Computed values

r²SCAN+rVV10 run on rhombohedral BiSrRaAt in R3m, rhombohedral finished: volume = 47 Å³/atom